the gas-phase reaction Hf(CH3O)(MeCp)2(CH3) + SiH(NH2)3 → HfH(MeCp)2(CH3) + Si(NH2)3(OCH3), second reactant: a molecular model of a hydride on nitride; surface modeled: silicon nitride / ωB97X-D3(BJ) / reacting Hf-O bond length in reactant 1 1.95 Å / MBO of the reacting Hf–O bond in reactant 1 1.03 / q_Hirshfeld(Hf) in the first reactant 0.56 e / Si–H bond length (reacting bond, second reactant) 1.49 Å / Mayer's bond order for the reacting silicon-hydrogen bond in the second-listed reactant 0.95 / Hirshfeld charge of the silicon atom in the second reactant 0.42 e